First-principles data

Within DFT-r2SCAN, SnIn$_4$Au$_4$Sb$_3$ [Amm2, no. 38] is found to have a D$_{calc}$ of 9.569 g/cm³, an average nearest-neighbour interatomic distance of 2.863 Å, a length of lattice vector a of 4.669 Å, a lattice parameter b of 9.628 Å, a c-axis lattice parameter of 13.36 Å and a mean bond length at the Sn site for 4-fold coordination of 2.970 Å. ordered HfNiSi$_{0.5}$Ge$_{0.5}$ [P$\bar{4}$m2, no. 115] was studied in DFT-PBE, where its D$_{calc}$ equals 9.685 g/cm³, its average nearest-neighbour interatomic distance equals 2.514 Å, its mean bond length at the Si site for 4-fold coordination equals 2.502 Å and its mean bond length at the Ge site for 4-fold coordination equals 2.540 Å. ordered Al$_{0.75}$Ga$_{0.25}$As [Pm$\bar{3}$m, no. 221] was studied in DFT-PBEsol, where its D$_{calc}$ equals 5.129 g/cm³, its average nearest-neighbour interatomic distance equals 2.632 Å, its length of lattice vector a equals 5.263 Å, its mean bond length at the Al site for 6-fold coordination equals 2.632 Å and its mean bond length at the Ga site for 6-fold coordination equals 2.632 Å. CsScBrCl2 [P4/mmm] was studied in DFT-PBEsol, where its D$_{calc}$ equals 3.949 g/cm³, its average nearest-neighbour interatomic distance equals 2.778 Å, its length of lattice vector a equals 5.082 Å, its c-axis lattice parameter equals 5.352 Å, its mean bond length at the Br site for 2-fold coordination equals 2.676 Å and its mean bond length at the Cl site for 2-fold coordination equals 2.541 Å. Within DFT-PBEsol, Hf3ZrGe2Si6 [C2] is found to have a D$_{calc}$ of 7.993 g/cm³, an average nearest-neighbour interatomic distance of 2.648 Å, a length of lattice vector a of 8.942 Å, a lattice parameter b of 8.633 Å, a c-axis lattice parameter of 5.062 Å and a β (conventional cell) of 90.01 deg. L12 Pt$_3$Pd was studied in DFT-PBE, where its D$_{calc}$ equals 18.53 g/cm³, its average nearest-neighbour interatomic distance equals 2.798 Å, its length of lattice vector a equals 3.958 Å, its mean bond length at the Pt site for 12-fold coordination equals 2.798 Å and its mean bond length at the Pd site for 12-fold coordination equals 2.798 Å. Within DFT-PBEsol, Pb$_3$HgS$_4$ [Pm$\bar{3}$m, no. 221] is found to have a D$_{calc}$ of 8.090 g/cm³, an average nearest-neighbour interatomic distance of 2.900 Å, a length of lattice vector a of 5.800 Å, a mean bond length at the Pb site for 6-fold coordination of 2.900 Å and a mean bond length at the Hg site for 6-fold coordination of 2.900 Å. Within DFT-r2SCAN, Al4BP5 [Cm] is found to have a D$_{calc}$ of 2.449 g/cm³, an average nearest-neighbour interatomic distance of 2.219 Å, a length of lattice vector a of 12.39 Å, a lattice parameter b of 3.718 Å, a c-axis lattice parameter of 9.197 Å and a β (conventional cell) of 118.8 deg. Within DFT-r2SCAN, SnHfSi$_2$O$_8$ [Fmm2, no. 42] is found to have a D$_{calc}$ of 2.884 g/cm³, an average nearest-neighbour interatomic distance of 1.710 Å, a length of lattice vector a of 5.543 Å, a lattice parameter b of 13.36 Å, a c-axis lattice parameter of 14.97 Å and a mean bond length at the Hf site for 4-fold coordination of 1.915 Å. ordered Si$_{1.5}$Ge$_{1.5}$N$_4$ [Pm, no. 6] was studied in DFT-PBEsol, where its D$_{calc}$ equals 4.316 g/cm³, its average nearest-neighbour interatomic distance equals 1.762 Å, its length of lattice vector a equals 7.813 Å, its lattice parameter b equals 2.994 Å, its c-axis lattice parameter equals 7.845 Å and its β (conventional cell) equals 119.7 deg. SnPbCs$_2$I$_5$Br [Pmmm, no. 47] was studied in DFT-PBEsol, where its D$_{calc}$ equals 4.699 g/cm³, its average nearest-neighbour interatomic distance equals 3.283 Å, its length of lattice vector a equals 6.024 Å, its lattice parameter b equals 6.181 Å, its c-axis lattice parameter equals 12.40 Å and its mean bond length at the Br site for 2-fold coordination equals 3.012 Å. ordered In$_{0.25}$Ga$_{0.25}$Al$_{0.5}$As$_{0.25}$Sb$_{0.75}$ [Pm, no. 6] was studied in DFT-PBEsol, where its D$_{calc}$ equals 4.924 g/cm³, its average nearest-neighbour interatomic distance equals 2.589 Å, its length of lattice vector a equals 7.083 Å, its lattice parameter b equals 4.314 Å, its c-axis lattice parameter equals 7.491 Å and its β (conventional cell) equals 90.01 deg.